Calculated properties

KCO2N6 (space group P-1)
functional: r²SCAN
V/N: 13.0 Å³/atom

AgSe2 (space group Pa-3)
functional: r²SCAN
ε″ (interband, 3 eV): 5.4
ε″ (interband, 5 eV): 5.8

Ca2PtZn2 (space group C2/c)
functional: r²SCAN
ħω_p: 3.23 eV
square root of the mean-square Fermi velocity: 4.60 ×10⁵ m/s
resistivity–mean free path product (ρλ): 24.4 ×10⁻¹⁶ Ω m²
lowest plasma frequency ω_p: 2.93 eV
maximum Drude plasma frequency: 3.65 eV
ρλ product along the best axis: 21.7 ×10⁻¹⁶ Ω m²

Na2MnGeO4 (space group Pc)
functional: r2SCAN+U
number of electrons in occupied 2p states per O atom: 5.2
normalized first moment of the occupied O 2p projected density of states about the VBM: -2.85 eV

V3Mo2Al (space group P4/mmm)
functional: r²SCAN
resistivity–mean free path product along the worst axis: 31.0 ×10⁻¹⁶ Ω m²

LaNiAgSn2 (space group P4/nmm)
functional: r²SCAN
number of electrons in occupied 4d states per Ag atom: 9.8
occupied Ag 4d band centre relative to E_F: -5.01 eV
number of electrons in occupied 5s states per Sn atom: 1.4
occupied Sn 5s band centre relative to E_F: -7.63 eV
number of electrons in occupied 5p states per Sn atom: 2.9
occupied Sn 5p band centre relative to E_F: -2.72 eV

Tl3PrS3 (space group P21/m)
functional: r2SCAN+rVV10
ΔE_f: -1.13 eV per atom

Na2SrPuBr8 (space group P2/m)
functional: r2SCAN+U
magnetic polarization J: 0.11 T